SnC (tin carbide) (space group P6<sub>3</sub>mc, no. 186) by PBE+D3(BJ) -> calculated width of the largest electronic gap close to E<sub>F</sub> 0.952 eV, calculated gap between the highest occupied and lowest unoccupied levels 0.952 eV